Computed values

PBE0 gives tetragonal InGaAl2N4 [P-42m] a theoretical VBM–CBM gap of 3.84 eV.